Computed values

| crystal | space group | method | ΔE_f [eV per atom] |
|---|---|---|---|
| tetragonal Sn8AlLa2 | #123 | r2SCAN meta-GGA | -0.3 |